DFT results

When a (111) slab of Cu7Si (space group Fm-3m) (outermost layer Cu3Si, subsurface 4 Cu) is calculated with DFT (r2SCAN), the E_vac − EF is 4.87 eV.
We ran DFT (r2SCAN) on a (11-21) slab of SrPt3Al2 (space group P6/mmm) (outermost layer SrPt2Al2, subsurface Pt) and found that its E_vac − EF is 3.83 eV.
When a (10-10) slab of Ni2Ga3 (space group P-3m1) (outermost layer a half-occupied layer of Ga, subsurface NiGa) is calculated with DFT (r2SCAN), the E_vac − EF is 4.63 eV.
We ran DFT (r2SCAN) on the (02-21) surface of MnIn4SnS8 (space group R3m) (ending in Sn (out of In2Sn) over In, 2 S (out of 3 S) and Mn) and found that its E_vac − EF is 4.85 eV.
When a (001) slab of ThAu2Ge2 (space group I4/mmm) (outermost layer a half-occupied layer of Au, subsurface Ge) is calculated with DFT (r2SCAN), the E_vac − EF is 4.10 eV.
When the (210) surface of TaCrP (space group Pnma) (ending in P over Ta) is calculated with DFT (r2SCAN), the E_vac − EF is 4.37 eV.
We ran DFT (r2SCAN) on a (001) slab of Hf2Pd2InBi (space group I-42d) (outermost layer 2 Pd, subsurface Hf2InBi) and found that its E_vac − EF is 3.82 eV.
We ran DFT (r2SCAN) on a (101) slab of HfFeP (space group Pnma) (outermost layer HfP, subsurface Hf) and found that its E_vac − EF is 3.57 eV.